We ran rev-vdW-DF2 on an ordered monolayer of the carboxylic acid C13H26O2 (R-COOH → RCOO* + ½ H2, R = dodecyl) on bare Cu(100) surface (packing density 4.51 molecules/nm², 2 per supercell) (remark: not checked against measurements) and found that its per-molecule reaction energy ΔEr (from the uncoated surface and gaseous reactant, ΔEr < 0 favorable) is -1.88 eV, its areal reaction energy ΔE/A (uncoated surface and gas as reference, ΔE < 0 favorable) is -8.5 eV/nm² and its work function Φ of the uncoated substrate is 4.81 eV.
We ran r2SCAN+rVV10 on rev-vdW-DF2 geometries on an ordered monolayer of the amine C4H11N (R-NH2 → RNH2*, R = butyl) on pristine α-Al2O3(0001) (packing density 3.41 molecules/nm², 2 per supercell) (remark: not checked against measurements) and found that its per-molecule reaction energy ΔEr (from the uncoated surface and gaseous reactant, ΔEr < 0 favorable) is -2.17 eV.
When an ordered monolayer of the phosphonic acid C11H25O3P (R-PO(OH)2 → RPO3H* + ½ H2, R = undecyl) on bare W(110) surface (packing density 3.54 molecules/nm², 1 per supercell) is calculated with BEEF-vdW on rev-vdW-DF2 geometries (remark: not checked against measurements), the per-molecule reaction energy ΔEr (from the uncoated surface and gaseous reactant, ΔEr < 0 favorable) is -2.97 eV and the work function Φ of the uncoated substrate is 5.05 eV.
When an ordered monolayer of the phosphonic acid C4H11O3P (R-PO(OH)2 → RPO3H* + ½ H2, R = butyl) on bare Mo(110) surface (packing density 4.09 molecules/nm², 2 per supercell) is calculated with r2SCAN+rVV10 on rev-vdW-DF2 geometries (remark: not checked against measurements), the per-molecule reaction energy ΔEr (from the uncoated surface and gaseous reactant, ΔEr < 0 favorable) is -3.20 eV and the work function Φ of the uncoated substrate is 4.77 eV.
When an ordered monolayer of the amine C10H6F17N (R-NH2 → RNH2*, R = 1H,1H,2H,2H-perfluorodecyl) on clean (-111) surface of monoclinic HfO2 (packing density 2.29 molecules/nm², 1 per supercell) is calculated with optB88-vdW on rev-vdW-DF2 geometries (remark: not checked against measurements), the per-molecule reaction energy ΔEr (from the uncoated surface and gaseous reactant, ΔEr < 0 favorable) is -2.63 eV.